{"compound": "tetragonal AgAlBa2O4", "space_group": "P4/mmm", "method": "DFT-PBEsol", "remark": "doubtful", "orientationally averaged effective hole mass (harmonic average) [m₀]": 1.458}
{"compound": "monoclinic Ti6C5N", "space_group": "C2/m", "method": "DFT-r2SCAN", "D_calc [g/cm³]": 4.974, "mean nearest-neighbor separation [angstrom]": 2.157, "length of lattice vector a [angstrom]": 5.287, "lattice constant b [angstrom]": 9.155, "c lattice constant [angstrom]": 5.286, "lattice angle β of the conventional cell [°]": 109.5}
{"compound": "trigonal TcCs2F6", "space_group": "P-3m1", "method": "rSCAN", "density of states within about 0.2 eV of the Fermi energy [states/eV per atom]": 1.829}
{"compound": "montroydite (HgO)", "method": "rev-vdW-DF2", "me* [m₀]": 1.10}
{"compound": "YScNb2Si2", "space_group": "Ima2", "method": "SevenNet-0 (machine-learned potential)", "arithmetic mean of the Voigt and Reuss shear moduli [GPa]": 24.81, "Young's modulus (Voigt–Reuss–Hill average) [GPa]": 69.19, "Hill-averaged Poisson ratio": 0.394, "polycrystalline longitudinal sound velocity [km/s]": 5.187, "shear sound speed (polycrystalline) [km/s]": 2.168, "Debye temperature from elastic constants [K]": 270.3}
{"compound": "orthorhombic Pb2GeTe3", "space_group": "Immm", "method": "SOGGA", "remark": "doubtful: the gap is so narrow that the bands may be inverted", "orientationally averaged effective hole mass (harmonic average) [m₀]": 0.294}
{"compound": "trigonal BiLa3Se2", "space_group": "P-3m1", "system": "P = 0.5 GPa", "method": "DFT-HSE06", "theoretical energy gap [eV]": 0.00}
{"compound": "tetragonal Cu2ScO4", "space_group": "I41/a", "system": "same cell size and shape as GdCu2O4", "method": "DFT-PBEsol", "shear sound speed (polycrystalline) [km/s]": 2.233, "Debye temperature from elastic constants [K]": 338.0}